Computed values

* hydroxylated β-Ga2O3(010), with 5.8 terminal OH and 5.8 bridging OH per nm², reaction O-H* + (O)2GaEt* → (O)3Ga* + C2H6 (later ligand exchange; following O-H* + GaEt3 → O-GaEt2* + C2H6 and then O-H* + O-GaEt2* → (O)2GaEt* + C2H6; the grafted Ga is bonded to two O and two OH of the surface), 1.37 nm² cell: r2SCAN+rVV10 (remark: not checked against measurements) ΔE to the non-interacting products (reaction energy) 0.63 eV, reaction energy with products still adsorbed 0.24 eV, energy cost of desorbing the gaseous product from the surface 0.40 eV